DFT results

Q: What does r2SCAN with semicore states give for an O atom (bonded to 1 In and 2 Ga at 1.82 to 2.14 Å) in indium gallium oxide (amorphous, 3 In per 1 Ga) (pristine, quenched model 5) (remark: such values missed their lab check; a learned potential made the glass)?
A: The ¹⁷O quadrupolar coupling constant C_Q is 5.70 MHz.

Task: estimate the HSE06 on r2SCAN geometries result for an O atom (bonded to 2 In and 1 Ga; 2.94 Å from the defect) at an O vacancy with one H 3.5 Å away (charge -1; as H on metal; the missing O was bonded to 1 Ga and 3 Zn; the metals nearest to the vacant site are Zn at 1.5 Å, Ga at 1.7 Å, Zn at 2.0 Å, In at 3.3 Å and Ga at 3.5 Å) in In-Ga-Zn oxide (amorphous, 3:2:1 metal atomic ratio) (remark: such values missed their lab check; a learned potential made the glass; metals trap two of the electrons, and in HSE06 such forms are almost never as stable as charge +1).
Answer: ¹⁷O quadrupolar coupling constant C_Q 5.76 MHz

Q: What does r2SCAN give for an O atom (bonded to 1 In and 3 Zn; 3.10 Å from the defect) at an O vacancy (charge +2; the missing O was bonded to 2 In and 2 Zn; nearest metals In at 2.2 Å, Zn at 2.5 Å, Zn at 2.5 Å, Zn at 2.9 Å and Zn at 3.2 Å) in In-Ga-Zn oxide (amorphous, 5:1:6 metal atomic ratio) (remark: such values missed their lab check; a learned potential made the glass; includes a lasting rearrangement of the glass)?
A: The ¹⁷O quadrupolar coupling constant C_Q is -1.99 MHz and the asymmetry η_Q of the quadrupole coupling tensor is 0.70.

Q: What does r2SCAN give for an O atom (bonded to 3 Ga; 3.14 Å from the defect) at interstitial H (charge +1; as a hydroxyl; nearest metals Ga at 2.3 Å, Ga at 2.6 Å, Ga at 2.7 Å, Ga at 2.7 Å and Ga at 2.9 Å) in amorphous-phase Ga2O3 (remark: such values missed their lab check; a learned potential made the glass)?
A: The ¹⁷O quadrupolar coupling constant C_Q is 4.96 MHz and the asymmetry η_Q of the quadrupole coupling tensor is 0.85.

Q: What does r2SCAN with semicore states give for an O atom (bonded to 2 Ga and 1 Zn at 1.82 to 2.02 Å) in amorphous Ga-Zn oxide (Ga:Zn = 2:1) (defect-free, quenched sample 3) (remark: such values missed their lab check; a learned potential made the glass)?
A: The ¹⁷O quadrupolar coupling constant C_Q is 4.08 MHz.

Q: What does r2SCAN give for an O atom (bonded to 3 In and 1 Ga; 2.84 Å from the defect) at an O vacancy holding one H (charge -1; as H on metal; the missing O was bonded to 3 In; nearest metals In at 1.4 Å, In at 2.2 Å, In at 2.6 Å, In at 3.6 Å and Ga at 3.8 Å) in amorphous In-Ga-Zn oxide (In:Ga:Zn = 4:1:1) (remark: such values missed their lab check; a learned potential made the glass; metals trap two of the electrons, and in HSE06 such forms are almost never as stable as charge +1; includes a lasting rearrangement of the glass)?
A: The ¹⁷O quadrupolar coupling constant C_Q is 2.30 MHz and the asymmetry η_Q of the quadrupole coupling tensor is 0.85.

Q: What does LAK on r2SCAN geometries give for an O atom (bonded to 3 In and 1 Zn at 1.95 to 2.32 Å) in indium zinc oxide (amorphous, 1 In per 1 Zn) (pristine, quenched model 5) (remark: such values missed their lab check; a learned potential made the glass)?
A: The ¹⁷O quadrupolar coupling constant C_Q is 2.79 MHz.

Q: What does r2SCAN give for an O atom (bonded to 1 In, 1 Ga and 1 Zn; to 1 In, 1 Ga and 2 Zn without the defect; 1.49 Å from the defect) at an O vacancy with one H 4.3 Å away (charge +1; as H on metal; the missing O was bonded to 2 In and 1 Ga; the metals nearest to the vacant site are Ga at 1.9 Å, In at 2.4 Å, In at 2.9 Å, Zn at 3.3 Å and Zn at 4.0 Å) in amorphous InGaZnO4 with a low mass density of 4.75 g cm⁻³ (remark: such values missed their lab check; a learned potential made the glass)?
A: The ¹⁷O quadrupolar coupling constant C_Q is 4.80 MHz and the asymmetry η_Q of the quadrupole coupling tensor is 0.77.

Task: estimate the HSE06 on r2SCAN geometries result for an O atom (bonded to 3 Ga; 2.99 Å from the defect) at an O vacancy holding two H (charge +2; as one H on metal and a hydroxyl; the missing O was bonded to 3 Ga; nearest metals Ga at 1.8 Å, Ga at 1.8 Å, Ga at 2.5 Å, Ga at 3.3 Å and Ga at 3.4 Å) in gallium zinc oxide (amorphous, 5 Ga per 1 Zn) (remark: such values missed their lab check; a learned potential made the glass).
Answer: ¹⁷O quadrupolar coupling constant C_Q 6.37 MHz

Q: What does LAK on r2SCAN geometries give for an O atom (bonded to 4 In at 2.18 to 2.31 Å) in amorphous In-Zn oxide (In:Zn = 5:1) (defect-free, quenched sample 4) (remark: such values missed their lab check; a learned potential made the glass)?
A: The ¹⁷O quadrupolar coupling constant C_Q is -0.88 MHz.

Task: estimate the HSE06 on r2SCAN geometries result for an O atom (bonded to 3 Ga; to 1 In and 2 Ga without the defect; 3.33 Å from the defect) at an O vacancy (charge +2; the missing O was bonded to 1 In and 2 Ga; nearest metals Ga at 2.1 Å, Ga at 2.3 Å, In at 2.4 Å, Ga at 3.1 Å and Ga at 3.2 Å) in indium gallium oxide (amorphous, 1 In per 5 Ga) (remark: such values missed their lab check; a learned potential made the glass; includes a lasting rearrangement of the glass).
Answer: ¹⁷O quadrupolar coupling constant C_Q 4.26 MHz

Q: What does LAK on r2SCAN geometries give for an O atom (bonded to 2 In and 1 Zn at 1.88 to 2.09 Å) in amorphous In-Ga-Zn oxide (In:Ga:Zn = 2:1:3) (defect-free, quenched sample 7) (remark: such values missed their lab check; a learned potential made the glass)?
A: The ¹⁷O quadrupolar coupling constant C_Q is 4.00 MHz.

Task: estimate the LAK on r2SCAN geometries result for an O atom (bonded to 3 In and 1 Ga; 3.61 Å from the defect) at interstitial H (charge -1; as a hydroxyl; nearest metals In at 2.5 Å, In at 2.6 Å, Zn at 2.6 Å, Zn at 2.7 Å and Zn at 2.7 Å) in In-Ga-Zn oxide (amorphous, 3:1:2 metal atomic ratio) (remark: such values missed their lab check; a learned potential made the glass; metals trap two of the electrons, and in HSE06 such forms are almost never as stable as charge +1; includes a lasting rearrangement of the glass).
Answer: ¹⁷O quadrupolar coupling constant C_Q -2.05 MHz

Task: estimate the r2SCAN result for an O atom (bonded to 1 In, 1 Ga and 1 Zn; 3.50 Å from the defect) at an O vacancy with one H 3.5 Å away (charge -1; as H on metal; the missing O was bonded to 1 In and 2 Ga; the metals nearest to the vacant site are In at 1.5 Å, Ga at 1.7 Å, In at 2.6 Å, Ga at 2.9 Å and Ga at 3.2 Å) in In-Ga-Zn oxide (amorphous, 1:2:1 metal atomic ratio) (remark: such values missed their lab check; a learned potential made the glass; metals trap two of the electrons, and in HSE06 such forms are almost never as stable as charge +1).
Answer: ¹⁷O quadrupolar coupling constant C_Q 2.79 MHz and asymmetry η_Q of the quadrupole coupling tensor 0.40

Q: What does r2SCAN give for an O atom (bonded to 2 In, 1 Ga and 1 Zn; 2.79 Å from the defect) at an O vacancy with one H 3.7 Å away (charge -1; as H on metal; the missing O was bonded to 1 In, 1 Ga and 1 Zn; the metals nearest to the vacant site are In at 2.2 Å, In at 2.6 Å, Ga at 3.3 Å, Zn at 3.6 Å and Ga at 3.8 Å) in In-Ga-Zn oxide (amorphous, 2:1:1 metal atomic ratio) (remark: such values missed their lab check; a learned potential made the glass; it may ionize in a larger cell; metals trap two of the electrons, and in HSE06 such forms are almost never as stable as charge +1; includes a lasting rearrangement of the glass)?
A: The ¹⁷O quadrupolar coupling constant C_Q is -1.11 MHz and the asymmetry η_Q of the quadrupole coupling tensor is 0.58.

Q: What does r2SCAN give for an O atom (bonded to 1 In, 1 Ga and 1 Zn; 2.64 Å from the defect) at an O vacancy holding two H (charge 0; as two H on metals; the missing O was bonded to 2 In and 2 Zn; nearest metals In at 2.0 Å, Zn at 2.1 Å, Zn at 2.2 Å, In at 2.9 Å and Ga at 3.1 Å) in In-Ga-Zn oxide (amorphous, 1:1:4 metal atomic ratio) (remark: such values missed their lab check; a learned potential made the glass)?
A: The ¹⁷O quadrupolar coupling constant C_Q is 4.92 MHz and the asymmetry η_Q of the quadrupole coupling tensor is 0.11.

Task: estimate the r2SCAN result for an O atom (bonded to 1 In and 3 Zn; 2.98 Å from the defect) at an O vacancy (charge +2; the missing O was bonded to 1 In and 3 Zn; nearest metals Zn at 2.1 Å, Zn at 2.1 Å, In at 2.5 Å, Zn at 2.8 Å and In at 3.3 Å) in indium zinc oxide (amorphous, 1 In per 3 Zn) (remark: such values missed their lab check; a learned potential made the glass).
Answer: ¹⁷O quadrupolar coupling constant C_Q -2.10 MHz and asymmetry η_Q of the quadrupole coupling tensor 0.52

Q: What does HSE06 on r2SCAN geometries give for an O atom (bonded to 1 Ga and 3 Zn; 3.98 Å from the defect) at interstitial H (charge -1; as a hydroxyl; nearest metals Ga at 2.5 Å, Ga at 2.6 Å, Zn at 2.6 Å, Zn at 2.9 Å and Zn at 3.4 Å) in amorphous Ga-Zn oxide (Ga:Zn = 1:1) (remark: such values missed their lab check; a learned potential made the glass; metals trap two of the electrons; includes a lasting rearrangement of the glass)?
A: The ¹⁷O quadrupolar coupling constant C_Q is -1.43 MHz.

Task: estimate the r2SCAN result for an O atom (bonded to 1 Ga and 2 Zn; 3.15 Å from the defect) at an O vacancy (charge +2; the missing O was bonded to 1 Ga and 2 Zn; nearest metals Zn at 2.4 Å, Ga at 2.4 Å, Zn at 3.0 Å, Zn at 3.2 Å and Zn at 3.5 Å) in gallium zinc oxide (amorphous, 1 Ga per 2 Zn) (remark: such values missed their lab check; a learned potential made the glass).
Answer: ¹⁷O quadrupolar coupling constant C_Q 4.86 MHz and asymmetry η_Q of the quadrupole coupling tensor 0.81

Q: What does HSE06 on r2SCAN geometries give for an O atom (bonded to 3 In and 1 Ga; 3.02 Å from the defect) at an O vacancy holding one H (charge -1; as H on metal; the missing O was bonded to 1 In and 3 Ga; nearest metals In at 1.5 Å, Ga at 1.7 Å, Ga at 2.1 Å, Ga at 2.7 Å and Ga at 3.0 Å) in indium gallium oxide (amorphous, 1 In per 1 Ga) (remark: such values missed their lab check; a learned potential made the glass; metals trap two of the electrons, and in HSE06 such forms are almost never as stable as charge +1; includes a lasting rearrangement of the glass)?
A: The ¹⁷O quadrupolar coupling constant C_Q is 4.64 MHz.

Task: estimate the HSE06 on r2SCAN geometries result for an O atom (bonded to 2 Ga and 1 Zn; 2.97 Å from the defect) at an O vacancy (charge +2; the missing O was bonded to 2 In, 1 Ga and 1 Zn; nearest metals In at 2.3 Å, In at 2.6 Å, Zn at 2.7 Å, Ga at 2.7 Å and In at 3.4 Å) in In-Ga-Zn oxide (amorphous, 2:3:1 metal atomic ratio) (remark: such values missed their lab check; a learned potential made the glass).
Answer: ¹⁷O quadrupolar coupling constant C_Q 6.25 MHz

Q: What does r2SCAN give for an O atom (bonded to 1 In and 3 Zn; 3.98 Å from the defect) at an O vacancy holding one H (charge +1; as H on metal; the missing O was bonded to 2 In and 1 Zn; nearest metals Zn at 2.0 Å, In at 2.1 Å, In at 2.5 Å, Zn at 2.8 Å and Zn at 3.2 Å) in amorphous In-Zn oxide (In:Zn = 1:5) (remark: such values missed their lab check; a learned potential made the glass)?
A: The ¹⁷O quadrupolar coupling constant C_Q is -3.63 MHz and the asymmetry η_Q of the quadrupole coupling tensor is 0.47.

Task: estimate the r2SCAN with semicore states result for an O atom (bonded to 4 Zn at 1.96 to 2.02 Å) in gallium zinc oxide (amorphous, 1 Ga per 5 Zn) (pristine, quenched model 7) (remark: such values missed their lab check; a learned potential made the glass).
Answer: ¹⁷O quadrupolar coupling constant C_Q -2.46 MHz

Q: What does r2SCAN give for an O atom (bonded to 2 Ga and 2 Zn; 3.36 Å from the defect) at an O vacancy (charge +2; the missing O was bonded to 1 Ga and 3 Zn; nearest metals Zn at 2.0 Å, Zn at 2.0 Å, Ga at 2.2 Å, Zn at 2.8 Å and Ga at 3.0 Å) in In-Ga-Zn oxide (amorphous, 1:3:6 metal atomic ratio) (remark: such values missed their lab check; a learned potential made the glass; includes a lasting rearrangement of the glass)?
A: The ¹⁷O quadrupolar coupling constant C_Q is -2.71 MHz and the asymmetry η_Q of the quadrupole coupling tensor is 0.78.

Q: What does LAK on r2SCAN geometries give for an O atom (bonded to 2 In and 2 Ga at 1.90 to 2.28 Å) in indium gallium oxide (amorphous, 1 In per 2 Ga) (pristine, quenched model 6) (remark: such values missed their lab check; a learned potential made the glass; the sign means little, as η is near 1)?
A: The ¹⁷O quadrupolar coupling constant C_Q is -1.72 MHz.

Task: estimate the r2SCAN result for an O atom (bonded to 2 In, 1 Ga and 1 Zn; 3.32 Å from the defect) at an O vacancy (charge 0; the missing O was bonded to 3 In and 1 Zn; nearest metals In at 1.7 Å, Zn at 1.8 Å, In at 2.1 Å, In at 2.6 Å and Zn at 3.5 Å) in In-Ga-Zn oxide (amorphous, 2:1:2 metal atomic ratio) (remark: such values missed their lab check; a learned potential made the glass).
Answer: ¹⁷O quadrupolar coupling constant C_Q -3.51 MHz and asymmetry η_Q of the quadrupole coupling tensor 0.34

Task: estimate the HSE06 on r2SCAN geometries result for an O atom (bonded to 2 In and 2 Zn; 2.05 Å from the defect) at interstitial H (charge -1; as a hydroxyl; nearest metals Zn at 2.3 Å, Zn at 2.4 Å, Zn at 2.7 Å, In at 2.7 Å and In at 3.0 Å) in indium zinc oxide (amorphous, 2 In per 1 Zn) (remark: such values missed their lab check; a learned potential made the glass; it may ionize in a larger cell; metals trap two of the electrons, and in HSE06 such forms are almost never as stable as charge +1; the sign means little, as η is near 1).
Answer: ¹⁷O quadrupolar coupling constant C_Q 2.07 MHz

Task: estimate the LAK on r2SCAN geometries result for an O atom (bonded to 1 In, 1 Ga and 1 Zn; 2.63 Å from the defect) at interstitial H (charge -1; as H on metal; nearest metals In at 1.9 Å, Ga at 1.9 Å, Zn at 2.6 Å, Ga at 2.8 Å and Zn at 3.1 Å) in In-Ga-Zn oxide (amorphous, 1:4:1 metal atomic ratio) (remark: such values missed their lab check; a learned potential made the glass; usually not the lowest form at this charge; includes a lasting rearrangement of the glass).
Answer: ¹⁷O quadrupolar coupling constant C_Q 3.24 MHz

Task: estimate the r2SCAN result for an O atom (bonded to 1 Ga and 3 Zn; 3.06 Å from the defect) at interstitial H (charge -1; as a hydroxyl; nearest metals Zn at 2.4 Å, Zn at 2.4 Å, Zn at 2.5 Å, Zn at 2.8 Å and In at 2.9 Å) in In-Ga-Zn oxide (amorphous, 1:1:2 metal atomic ratio) (remark: such values missed their lab check; a learned potential made the glass; it may ionize in a larger cell; metals trap two of the electrons, and in HSE06 such forms are almost never as stable as charge +1; includes a lasting rearrangement of the glass).
Answer: ¹⁷O quadrupolar coupling constant C_Q -1.30 MHz and asymmetry η_Q of the quadrupole coupling tensor 0.46

Q: What does HSE06 on r2SCAN geometries give for an O atom (bonded to 2 In and 1 Zn; 3.76 Å from the defect) at an O vacancy holding two H (charge 0; as two H on metals; the missing O was bonded to 2 In and 2 Zn; nearest metals In at 2.1 Å, Zn at 2.2 Å, Zn at 2.4 Å, In at 2.8 Å and Zn at 3.0 Å) in indium zinc oxide (amorphous, 1 In per 2 Zn) (remark: such values missed their lab check; a learned potential made the glass; includes a lasting rearrangement of the glass)?
A: The ¹⁷O quadrupolar coupling constant C_Q is 3.56 MHz.

Q: What does HSE06 on r2SCAN geometries give for an O atom (bonded to 4 In; 2.41 Å from the defect) at interstitial H (charge +1; as a hydroxyl; nearest metals In at 2.4 Å, In at 2.4 Å, In at 2.7 Å, Ga at 2.7 Å and Ga at 2.9 Å) in indium gallium oxide (amorphous, 2 In per 1 Ga) (remark: such values missed their lab check; a learned potential made the glass)?
A: The ¹⁷O quadrupolar coupling constant C_Q is 2.19 MHz.

Q: What does LAK on r2SCAN geometries give for an O atom (bonded to 3 In; 3.11 Å from the defect) at an O vacancy (charge +2; the missing O was bonded to 3 In; nearest metals In at 2.1 Å, In at 2.2 Å, In at 2.5 Å, In at 3.4 Å and In at 3.8 Å) in amorphous-phase In2O3 (remark: such values missed their lab check; a learned potential made the glass)?
A: The ¹⁷O quadrupolar coupling constant C_Q is 4.57 MHz.